First-principles data

HSE06 predicts that a (1 0 0) slab of Mg$_{2}$Cd$_{3}$Se$_{2}$Te$_{3}$ [No. 119] (film thickness 8.9 Å) has a surface energy σ of 0.30 J/m2.
LDA gives a (0 1 0) slab of HgZn$_{2}$Se$_{3}$ [No. 9] (film thickness 12.3 Å) (remark: doubtful: it includes the strain energy of another functional's geometry) a surface energy σ of 0.48 J/m2.
SevenNet-0 (machine-learned potential) gives a (1 1 0) slab of Ti$_{2}$Ag$_{3}$ [No. 129] (film thickness 7.1 Å) a surface energy σ of 1.05 J/m2.
r²SCAN predicts that a (1 0 0) slab of Co$_{2}$PtNi$_{8}$ [No. 12] (film thickness 6.1 Å) has a surface energy σ of 2.74 J/m2.
GGA-PBEsol predicts that a (1 0 0) slab of MgTi$_{2}$Ga$_{2}$ [No. 127] (film thickness 6.9 Å) has a surface energy σ of 1.92 J/m2.
LDA predicts that a (1 0 0) slab of In$_{2}$AlSb$_{3}$ [No. 59] (film thickness 12.5 Å) (remark: doubtful: it includes the strain energy of another functional's geometry) has a surface energy σ of 0.55 J/m2.
MS-PBEl predicts that a (11$\bar{2}$0) slab of WC-type ZrSe [No. 187] (film thickness 21.2 Å) (remark: doubtful: it includes the strain energy of another functional's geometry) has a surface energy σ of 1.43 J/m2.
GGA-PBEsol predicts that a (10$\bar{1}$0) slab of NiCu$_{2}$Zn$_{3}$ [No. 164] (film thickness 3.5 Å) has a surface energy σ of 1.61 J/m2.